Compound	Space group	Case	Functional	Calculated smallest direct gap [eV]
CoAlO3	R-3	at 9 GPa	AM05	1.096